Simulation summary

Cd4ZnHgSe6 (P1)
functional: rVV10
remark: doubtful: it includes the strain energy of another functional's geometry
alloy formation enthalpy from the Cc parent compounds Cd2HgSe3 and Cd2ZnSe3: 3.534 meV/atom